Simulation summary

Within GGA-PBEsol, Mg4La5Al (P4/mmm) is found to have an incompressibility of 38 GPa.
In3Se4 (P-43m) was studied in SevenNet-l3i5 (machine-learned potential), where its Voigt–Reuss–Hill shear modulus equals 9.23 GPa, its Young's modulus E in the Hill approximation equals 23.90 GPa, its elastic stiffness c11 equals 29.48 GPa, its elastic stiffness c12 equals 14.35 GPa, its elastic stiffness c44 equals 10.54 GPa and its polycrystalline Poisson's ratio ν (Hill average) equals 0.295.
Within optB88-vdW, a neutral vanadium-on-zinc antisite (next to 2 Cu, 2 V and 8 Zn) in CuVZn6 (P4/mmm) (32 atoms per supercell, pure elements as reference) (remark: doubtful: it includes the strain energy of another functional's geometry) is found to have an E_f of 0.3 eV.
Li substituting for Si in ZrNi2Si2 (I4/mmm) (1 in 10) was studied in BEEF-vdW, where its substitutional energy equals 2.2 eV.
the CsFS2Th(010) surface (P21/m) (d_slab = 4.2 Å) was studied in r²SCAN, where its surface formation energy equals 0.5 J m⁻².
A molybdenum substitutional on titanium in NiTi (Pnma) (1-in-16 replacement) was studied in r²SCAN, where its substitutional energy equals 1.2 eV.
A neutral titanium vacancy (site 4 of 4) in GeSb7Ti4 (Pm) (24 atoms per supercell, pure elements as reference) was studied in DFT-LDA (remark: doubtful: it includes the strain energy of another functional's geometry), where its E_f equals 2.4 eV.
A neutral lanthanum vacancy (next to 8 Cu and 4 Ge) in Cu3GeLa2 (Fmmm) (36-atom host supercell) was studied in r2SCAN+D3(BJ), where its mean density of states in a window of roughly ±0.4 eV centred on E_F equals 0.594 states/eV per atom.
The (10-10) surface of TaAgS2 (P63/mmc) (8.5 Å film) was studied in r²SCAN, where its surface formation energy equals 1.1 J m⁻².
Within SevenNet-l3i5 (machine-learned potential), Si substituting for Ga in Cr3GaN (R-3m) (1 in 7) is found to have a substitutional energy of -1.0 eV.
Within GGA-PBEsol, a film with its surfaces parallel to the (11-20) planes of Cd2HgMgTe4 (thickness ≈ 9 Å, Se substituted for the outermost Te) is found to have an electron affinity (EA) of 4.4 eV.
Within MS1, a hafnium substitutional on zirconium in GeMg2Rh4Zr (P4/mmm) (1-in-4 replacement) is found to have a mean density of states in a window of roughly ±0.4 eV centred on E_F of 0.270 states/eV per atom.
Pt3ScZn3Zr2 (Amm2) was studied in PET-OMAD-S (machine-learned potential), where its atomic volume equals 17 Å3/atom.
CGe3Si2 (P3m1) was studied in PET-OMAD-S (machine-learned potential), where its incompressibility equals 91 GPa.
An arsenic substitutional on nickel (site 2 of 2) in alpha-nickel molybdate (1-in-4 replacement) was studied in GGA-PBEsol, where its total magnetic moment per cell equals 5 μB and its largest single-site spin moment (m_max) equals 1.423 μB.
Al4NiPt2 (R-3m) was studied in r²SCAN, where its unit-cell edge length a equals 4.193 Å, its lattice constant c equals 20.37 Å, its mass density equals 8.941 g/cm^3, its average distance from each atom to its closest neighbor equals 2.538 Å and its shortest nearest-neighbor distance equals 2.526 Å.
Within r²SCAN, an arsenic substitutional on germanium in AuGeLa (P-6m2) (1-in-12 replacement) is found to have a substitutional energy of -0.8 eV.
the Ag3RbSe2(110) surface (C2/m) (d_slab = 8.3 Å) was studied in r²SCAN, where its electron affinity (EA) equals 2.7 eV.
Within r2SCAN+SOC, a neutral Ag vacancy in Au5AgGa (P4/mmm) (28-atom cell, from the pure elements) (remark: doubtful: it includes the strain energy of another functional's geometry) is found to have an E_f of 0.7 eV.
Within HISS, the AsNiO4(100) surface (I41md) (d_slab = 9.3 Å) is found to have a largest single-site spin moment (m_max) of 1.393 μB.
Within HISS, the silicon(100) surface (C2/m) (12.0-Å-thick slab passivated with hydrogen) is found to have an electron affinity (EA) of 3.3 eV.
The (010) surface of Sc2S3 (C2/c) (16.3 Å film) was studied in GGA-PBEsol, where its E_vac − E_VBM equals 5.6 eV.
Within r2SCAN-L, IrRh6Zn (P4/mmm) is found to have a mean density of states in a window of roughly ±0.4 eV centred on E_F of 1.078 states/eV per atom.
Rh3Sn4 (R-3m) was studied in SOGGA (remark: doubtful: it includes the strain energy of another functional's geometry), where its ΔE_f equals -0.4 eV/atom.